Calculated properties

We ran HSE06 on ordered Sn₀.₁Ge₀.₅Si₀.₄ (P2₁) and found that its net moment is 0.00 μB per atom.
When Ti3SnO8 (P-4m2) is calculated with r2SCAN+U, the volume is 12.1 Å³ per atom.
When Sc4Zr2Si3B3Se3 (P-62m) (spin-orbit: if heavy) is calculated with r2SCAN, the resistivity at 300 K of a square wire 8 nm wide in r2SCAN, with any correction for spin-orbit coupling is 40.3 μΩ cm.
When Na2InAlGe4 (Cc) is calculated with HSE06, the calculated least direct gap is 1.18 eV.
When the barium tungsten carbide Ba₃WC₃ (P6₃) is calculated with r2SCAN, the density is 5.56 g/cm³, the energy above competing phases is 505 meV/atom and the cohesive energy is 4.88 eV/atom.
When the niobium vanadium boride Nb₂VB₆ (R3̄m) is calculated with r2SCAN, the energy of formation is -0.74 eV per atom.
We ran r2SCAN on Lu₄Sb₃Se (Cmmm) and found that its volume is 26.6 Å³ per atom.
When Ti₃Ta₃C₄N₂ (011̄3) (P3̄m1) is calculated with r2SCAN, the surface energy is 1.94 J/m².